GaSe, two-dimensional crystal, uniaxially strained by +1% along a shortest lattice vector by r2SCAN meta-GGA => conduction-band effective mass 0.16 mₑ
Hf₃ZrO₈ (Pmm2, No. 25), (010) biaxial strain, ε = +3% by DFT (PBEsol) (remark: doubtful) => conduction-band effective mass 1.03 mₑ
Na3Cr3GeO8 (P2/m) by DFT (PBEsol) (remark: doubtful) => conduction-band effective mass 1.07 mₑ
W₂Se₃S (Cm, No. 8) by PBE+D3(BJ) (remark: doubtful) => conduction-band effective mass 0.49 mₑ
MoCrO6 (Amm2), +1.5% biaxial strain in the (001) plane by DFT (PBEsol) => conduction-band effective mass 1.10 mₑ
MgCdZnO₃ (P2₁, No. 4), (001) biaxial strain, ε = +3% by vdW-DF-C09 => conduction-band effective mass 0.20 mₑ
SnPtS₄, two-dimensional crystal by DFT (PBEsol) => conduction-band effective mass 0.50 mₑ
Zr3N2O3 (Cmcm), +1.2% biaxial strain in the (001) plane by DFT (PBE) => conduction-band effective mass 0.94 mₑ
GeC₇ (P4̄3m, No. 215) by DFT-LDA => conduction-band effective mass 0.44 mₑ
HfZr₂SiO₈ (P4̄m2, No. 115) by mBJ => conduction-band effective mass 0.51 mₑ
MgIn2HfO6 (P-3m1) by r²SCAN+D3(BJ)-ATM => conduction-band effective mass 0.33 mₑ
Li3LaPAs (P3m1) by AM05 => conduction-band effective mass 0.25 mₑ
GaBPSb (R3m, No. 160) by DFT (PBE) => conduction-band effective mass 0.31 mₑ
PbTiO3 (Pm-3m), on the lattice of PbZrO3 by TASK (remark: doubtful) => conduction-band effective mass 0.92 mₑ
HfGeO₄ (Cmmm, No. 65), in the HfSiO₄ lattice by SCAN => conduction-band effective mass 0.40 mₑ
Zn₂SeTe (P3m1, No. 156) by DFT (PBE) => conduction-band effective mass 0.08 mₑ